Crystal  Space group  System  Functional  Remark  Result
BPSG oxide with atomic ratios B/Si = 3/14 and P/Si = 2/14 (simulation cell Si₂₈B₆P₄O₇₅)  -  one NH3 molecule, at the bottleneck in one glass model, encircled by 8 Si, 3 B, 1 P and 12 O atoms, centred 2.08 Å from the closest atom of the undistorted host, tightest contact 1.91 Å from guest H to host O  r2SCAN on r2SCAN+rVV10 geometries  not checked against measurements; the glass is a bond-switching model; a lower path may be missing; a structure isn't fully relaxed  barrier to diffusion (highest point of the easiest path through the glass, relative to the lowest site) 1.55 eV
otherwise H-covered Si(110)  -  band of the As-H stretch of AsH2 bonded to Si (one mode per cell) at the reacting site after the step AsH3(g) → AsH2* + H* (at two bonded surface atoms (bare Si and bare Si)), 1.3 nm² cell  r2SCAN+rVV10  the product may have lower forms  harmonic wavenumber 2206 cm-1; anharmonic wavenumber (Morse estimate) 2130 cm-1; harmonic wavenumber with D in place of H 1572 cm-1
bare Cu(111)  -  ordered monolayer of the alcohol C12H26O (R-OH → RO* + ½ H2, R = dodecyl), 4.55 molecules per nm², 1 per cell  optB88-vdW on rev-vdW-DF2 geometries  this kind of calculation missed its lab check; such changes were mostly too negative; noisy by about 0.05 eV  change in work function on coating -1.56 eV
bixbyite In2O3  Ia-3  vacancy of In, charge 0, spin 1/2, on the In site with 6 O at a mean 2.19 Å, about C2 symmetry, nucleus: In with 6 O at 2.11 to 2.22 Å, 4.83 Å from the atom with the most spin, mean of 2 alike  DD-PBE0 on HSE06 geometries  the isotropic part lacks core polarization  isotropic ¹¹⁵In hyperfine coupling a -2.75 MHz; axial ¹¹⁵In hyperfine coupling b (A∥ = a + 2b) 0.67 MHz
the gas-phase addition WO2Cl2 + H2 → WH(O)(OH)Cl2  -  -  transition-state theory with Eckart tunneling on ωB97M-V//ωB97X-D3(BJ)  not checked against measurements; may be far slower at low pressure  log10 of the rate constant in cm³ molecule⁻¹ s⁻¹ (100 °C, high-pressure limit) -32.5; log10 of the rate constant in cm³ molecule⁻¹ s⁻¹ (200 °C, high-pressure limit) -28.4; log10 of the rate constant in cm³ molecule⁻¹ s⁻¹ (300 °C, high-pressure limit) -25.6; log10 of the rate constant in cm³ molecule⁻¹ s⁻¹ (400 °C, high-pressure limit) -23.5
gas-phase oxidative-addition TS for RhCl(PF₃) + CH₄ → RhH(CH₃)Cl(PF₃)  -  on the S = 0 spin surface  ωB97X-D3(BJ)  -  C-H distance (breaking bond) 1.47 Å; C-H Mayer bond order (breaking bond) 0.36; Rh-C distance (forming bond) 2.11 Å; Rh-C Mayer bond order (forming bond) 0.75; Rh-H distance (forming bond) 1.54 Å; Rh-H Mayer bond order (forming bond) 0.67
monoclinic HfZrO₄  Pc  complex formed by a W substitutional on Hf and the Hf vacancy, defect with net charge -2 in the polar orthorhombic polymorph, (001) planes occupied alternately by hafnium and zirconium  r2SCAN  -  Bader charge of O (one atom 3.7 Å from the defect's centre) -1.25 e; Bader charge of O (one atom 3.9 Å from the defect's centre, the lower in value of 2 sorts there) -1.32 e; Bader charge of O (one atom 3.9 Å from the defect's centre, the higher in value of 2 sorts there) -1.25 e; Bader charge of O (one atom 4.0 Å from the defect's centre) -1.31 e; Bader charge of O (one atom 4.2 Å from the defect's centre) -1.26 e; Bader charge of Zr (one atom 4.7 Å from the defect's centre) 2.67 e
reaction Hf(cyclo[CCHCHCHCH])* → Hf* + cyclo[CCHCHCHCH]* on Si-terminated HfSi(210) (axes b < c < a)  -  -  rev-vdW-DF2  this method missed its lab check  activation barrier from the adsorbed reactant 2.68 eV
the reaction SiI2CH3* → CH3* + SiI2* on Si-terminated tetragonal MoSi2(112)  -  -  r2SCAN+rVV10//rev-vdW-DF2  not checked against measurements; a pose with a barely broken bond is lower  reaction energy (each species adsorbed separately) -0.24 eV
non-crystalline InGaZnO₄  -  one He atom, lowest-energy site in one cell, centered 1.35 Å from the nearest atom of the pristine glass, shortest contact He–O 2.55 Å  r2SCAN on r2SCAN+rVV10 geometries  not checked against measurements; a learned potential made the glass; bonds of the glass change  solution energy (from the free gas, negative if bound) 0.32 eV
isolated system of one neutral vanadium atom and one neutral tantalum atom  -  lowest electronic state found, relative to the separated-atom limit  scalar-relativistic ωB97M-V  not checked against measurements  interaction energy (0.3 Å apart) 9354.7 eV; interaction energy (0.35 Å apart) 6228.1 eV; interaction energy (0.4 Å apart) 4237.1 eV; interaction energy (0.45 Å apart) 2945.2 eV; interaction energy (0.5 Å apart) 2100.6 eV; interaction energy (0.6 Å apart) 1137.8 eV
monoclinic HfO₂  P2₁/c  P substitutional on O, charge +2, spin 1/2, on the O site with 3 Hf at a mean 2.08 Å, about C1 symmetry, nucleus: O with 1 P at 1.69 Å and 3 Hf at 2.20 to 2.26 Å, 1.69 Å from the atom with the most spin  HSE06  this charge is never the stable one  isotropic ¹⁷O hyperfine coupling a -15.6 MHz; axial ¹⁷O hyperfine coupling b (A∥ = a + 2b) -11.2 MHz; quadrupole coupling eQVzz/h of ¹⁷O -4.79 MHz; field-gradient asymmetry η 0.09; net spin on the atom (in its Voronoi cell) 0.065 electrons; net s spin on the atom (in its PAW sphere) 0.002 electrons
clean Mo(110) surface  -  reaction [C6H5N]H* + SiH2(NEt2)2 → [C6H5N]SiH2(NEt2)* + HNEt2 (SiH2(NEt2)2 = bis(diethylamino)silane) at a full inhibitor layer of aniline (bound by aniline → C6H6N* + ½ H2; 2.6 per nm²), supercell area 1.54 nm², p_gas = 10 Pa  transition-state theory on r2SCAN+rVV10  not checked against measurements; an unconfirmed saddle; with estimated vibrations  Arrhenius activation energy of the reaction from the adsorbed state (250 °C) 1.66 eV; log10 of the prefactor of the reaction from the adsorbed state in s⁻¹ (250 °C) 11.7; log10 of the rate constant of the reaction from the adsorbed state in s⁻¹ (250 °C) -4.3; log10 of the reverse rate constant in s⁻¹ (250 °C) 1.3; log10 of the reaction probability per collision (250 °C) -16.7
α-cristobalite SiO₂(101) with 4.9 Q³ silanols/nm²  -  surface O atom (bonded to H and Si, and to Hf of the adsorbate; donating an H bond to O; 0.1 Å above the adsorbate-free surface's top heavy atom) beside the adsorbed product of the step O-Hf(NEtMe)3* + glycol → O-Hf(NEtMe)2(OCH2CH2OH)* + HNEtMe (earlier: Hf(NEtMe)4 binds at O-H and loses NEtMe as HNEtMe), surface coverage 0.61 nm⁻²  PBEsol ΔSCF on r2SCAN+rVV10 geometries  its lab check passed, but had no case like this; the product may have lower forms  core-level O 1s binding energy (from the vacuum level of the adsorbate-free surface, calibrated to one measured line) 538.58 eV; core-level O 1s binding-energy shift (relative to the substrate's own line) 0.64 eV
amorphous Ga2O3  -  Ga atom (neighbours O at 1.84, 1.90, 1.93 and 2.03 Å; nearest metal Ga at 3.11 Å; 1.94 Å from the defect) at an O vacancy holding one H (charge 0; as H on metal; the missing O was bonded to 3 Ga; nearest metals Ga at 1.8 Å, Ga at 1.8 Å, Ga at 1.9 Å, Ga at 3.1 Å and Ga at 3.7 Å)  HSE06 on r2SCAN geometries  not checked against measurements; a learned potential made the glass; this method's Ga and In couplings were 30 to 70% too small in two measured radicals; the isotropic part lacks core polarization; this form is never the stable one in HSE06  isotropic ⁶⁹Ga hyperfine coupling 50.6 MHz; principal ⁶⁹Ga hyperfine value (smallest in size) 47.8 MHz; principal ⁶⁹Ga hyperfine value (middle in size) 48.2 MHz; principal ⁶⁹Ga hyperfine value (largest in size) 55.8 MHz
gas-phase reaction SiEt(OMe)3 → Si(OMe)3 + Et  -  -  a collision-limit estimate on PBE0-D3(BJ)  not checked against measurements  log10 of an upper bound on the high-pressure rate constant in s⁻¹ (200 °C) -21.0; log10 of an upper bound on the high-pressure rate constant in s⁻¹ (300 °C) -13.8; log10 of an upper bound on the high-pressure rate constant in s⁻¹ (400 °C) -8.8
oxygen atom at a regular site near the amorphous HfO₂/amorphous In₂O₃ interface  -  2.4 Å into the amorphous In2O3 from interface 1, total charge +1, reaction: O-H → H on another O, sought towards the channel's middle  r2SCAN  one path at one site in one model; not checked against measurements  forward barrier 0.27 eV; reverse barrier 1.49 eV; reaction energy (final less initial state) -1.22 eV
reaction TiF₄(gas) + 8 SiHCl₃(gas) ⟶ TiSi₂(solid) + 4 SiCl₄(gas) + 2 SiF₂(gas) + 8 HCl(gas)  -  -  ωB97M(2) with measured sublimation enthalpies and rev-vdW-DF2's formation energy of the solid  the same calculation in ωB97M-V missed its lab check  reaction enthalpy at 298 K 7.40 eV
gaseous Mo(EtCp)(CO)(NO)  -  name: carbonyl(ethylcyclopentadienyl)(nitrosyl)molybdenum  PBE0-D3(BJ)//ωB97X-D3(BJ)  not checked against measurements  vertical electron affinity 1.16 eV; adiabatic electron affinity 1.49 eV; anion vertical detachment energy 2.02 eV
isolated system of one neutral cesium atom and one neutral rhenium atom  -  lowest-energy spin-unrestricted solution found  scalar-relativistic r2SCAN  -  expectation value of S² (1.5 Å apart) 2.01; expectation value of S² (1.6 Å apart) 2.01; expectation value of S² (1.8 Å apart) 1.01; expectation value of S² (2 Å apart) 1.01; expectation value of S² (2.2 Å apart) 6.05; expectation value of S² (2.4 Å apart) 6.08
gas-phase dissociative electron attachment e⁻ + CrO2Me2 → Cr(O)Me2⁻ + O  -  -  PBE0-D3(BJ)//ωB97X-D3(BJ)  not checked against measurements; the double hybrid and the other functionals disagree  thermochemical threshold energy at 0 K 3.10 eV
an isolated pair of neutral Ge and La atoms  -  lowest electronic state found, relative to the separate atoms  scalar-relativistic CCSD(T)  not checked against measurements  interaction energy (1 Å apart) 203.8 eV; interaction energy (1.1 Å apart) 135.9 eV; interaction energy (1.2 Å apart) 91.92 eV; interaction energy (1.3 Å apart) 62.12 eV; interaction energy (1.4 Å apart) 41.59 eV; interaction energy (1.8 Å apart) 6.340 eV
RuO4  P-43n  -  r2SCAN+rVV10//rev-vdW-DF2  not checked against measurements  harmonic enthalpy of formation at 298 K (from solid Ru and O2 gas at 1 bar) -0.657 eV/atom
amorphous Al₂O₃ with 7.2 OH/nm²  -  reaction [C2H3O2]* + Mo(cht)(CO)3 → [C2H3O2]Mo(cht)(CO)2* + CO (Mo(cht)(CO)3 = tricarbonyl(cycloheptatriene)molybdenum) at a full inhibitor layer of acetic acid (bound by AcOH + OH* → C2H3O2* + H2O; 5.4 per nm²), supercell area 1.11 nm², p_gas = 10 Pa  transition-state theory on optB88-vdW//r2SCAN+rVV10  not checked against measurements; an unconfirmed saddle; one patch of a glass that a learned potential made; the reference layer relaxed to a lower form; the slab has a lower form; with estimated vibrations  log10 of the net rate per site in s⁻¹, ignoring competing reactions (150 °C) -11.1; log10 of the net rate per site in s⁻¹, ignoring competing reactions (250 °C) -9.1; log10 of the net rate per site in s⁻¹, ignoring competing reactions (350 °C) -7.7
pristine RuAl (110) facet  -  surface Al atom (bonded to 6 Ru and 4 Al, and to Ru of the adsorbate; 0.3 Å below the adsorbate-free surface's top heavy atom) beside intact adsorbed (benzene)(1,3-cyclohexadiene)ruthenium, surface coverage 1.00 nm⁻²  r2SCAN ΔSCF on r2SCAN+rVV10 geometries  its lab check passed, but had no case like this; partly dissociated, with a bond stretched by over 18%; its calibration, in a metal, may not carry over; at best metastable, as a reacted form is lower  core-level Al 2p3/2 binding energy (from the Fermi level, calibrated to one measured line) 71.47 eV
the gas-phase dissociation YF2 → YF + F  -  -  CCSD(T)//ωB97X-D3(BJ)  not checked against measurements  bond dissociation energy at 0 K 6.18 eV
2H-MoS₂  P6₃/mmc  In substitutional on Mo  r2SCAN+rVV10 with HSE06 band edges  a lower state may be missing; this method missed its lab check  transition level above valence band (0/-1) 0.52 eV; transition level below conduction band (0/-1) 0.96 eV; transition level above valence band (-1/-2) 0.99 eV; transition level below conduction band (-1/-2) 0.48 eV
a-In–Ga–Zn–O with cation ratio In:Ga:Zn = 4:2:3  -  O atom (bonded to 1 In and 2 Ga; 3.80 Å from the defect) at an O vacancy holding two H (charge +2; as one H on metal and a hydroxyl; the missing O was bonded to 2 In and 2 Ga; nearest metals Ga at 1.8 Å, Ga at 2.2 Å, In at 2.4 Å, In at 2.5 Å and Zn at 3.5 Å)  r2SCAN  such values missed their lab check; a learned potential made the glass  quadrupole coupling C_Q of ¹⁷O -3.06 MHz; field-gradient asymmetry η 0.83
non-crystalline HfSiO₄  -  reaction Si-O + H2 → Si-H + H-O of one molecule with one Si-O bond, for cleavage of an individual 1.59 Å Si–O bond chosen for a low-lying transition state, target Si bearing 4 O, departing O shared by 1 Si and 1 Hf, bridging angle 103°  r2SCAN+rVV10  this method missed its lab check on reaction energies; a learned potential made the glass; other bonds change too; the search is unsure in glasses with a metal; the attacked bond doesn't fully break  reaction energy (from the free gas and the empty glass, negative if favourable) 0.52 eV
P on Se's site in free-standing monolayer PdSe2 (pentagonal)  -  -  HSE06  -  most stable charge with Fermi level in mid gap 0.00 e; highest stable charge 1 e; lowest stable charge -1 e
a-In–Ga–Zn–O with cation ratio In:Ga:Zn = 2:3:1  -  Ga atom (bonded to 4 O at 1.80 to 1.88 Å), defect-free, melt-quenched sample 1  r2SCAN with semicore states  such values missed their lab check; a learned potential made the glass  quadrupole coupling C_Q of ⁷¹Ga 20.4 MHz
MoO₂(NH₃)Br* → MoO₂(NH₃)* + Br* on the Mo/N-terminated β-Mo₂N(001) surface  -  -  RPBE//rev-vdW-DF2  the barrier may be too low, as DFT didn't follow the whole path  activation barrier from the adsorbed reactant 0.36 eV